First-principles data

| formula | symmetry | system | functional | remark | result |
|---|---|---|---|---|---|
| Cu1 I6 Zr1 | C2, #5 | - | r2SCAN+D3(BJ) | - | theoretical largest Eg near the Fermi energy 1.460 eV; theoretical energy of the lowest unoccupied state relative to the highest occupied state 0.291 eV |
| Bi1 S2 Sb5 Te7 | P1, #1 | - | optB88-vdW | - | theoretical largest Eg near the Fermi energy 0.272 eV; theoretical energy of the lowest unoccupied state relative to the highest occupied state 0.272 eV |
| Ag2 Na1 P1 S4 | I-42m, #121 | substitutional As impurity at the P site, substituted fraction x = 1/4 | r2SCAN+rVV10 | - | theoretical largest Eg near the Fermi energy 1.537 eV; theoretical energy of the lowest unoccupied state relative to the highest occupied state 1.537 eV |
| Al5 As4 Ga1 P2 | P3m1, #156 | - | hybrid DFT (HSE06) | - | theoretical largest Eg near the Fermi energy 2.018 eV; theoretical energy of the lowest unoccupied state relative to the highest occupied state 2.018 eV |
| ordered Mg1.5Zn0.5SnO4 | Imm2, #44 | neutral Sn interstitial, supercell of 28 atoms | CAM-B3LYP | - | theoretical largest Eg near the Fermi energy 4.787 eV; theoretical energy of the lowest unoccupied state relative to the highest occupied state 4.787 eV |
| lithium niobite (LiNbO2) | - | substitutional Ru impurity at the Nb site, substituted fraction x = 1/8 | DFT (r2SCAN) | - | theoretical largest Eg near the Fermi energy 0.915 eV; theoretical energy of the lowest unoccupied state relative to the highest occupied state 0.000 eV |
| GeSb2Te4 | R3m | - | rVV10 | - | theoretical largest Eg near the Fermi energy 0.299 eV; theoretical energy of the lowest unoccupied state relative to the highest occupied state 0.299 eV |
| ordered Cd0.25Zn0.75S0.625Te0.375 | P3m1, #156 | substitutional Cu impurity at the Zn site (site 5 of 6), substituted fraction x = 1/18 | B3LYP | doubtful | theoretical largest Eg near the Fermi energy 0.281 eV; theoretical energy of the lowest unoccupied state relative to the highest occupied state 0.000 eV; total magnetization of the cell 0.000 μB; largest on-site spin moment 0.033 μB |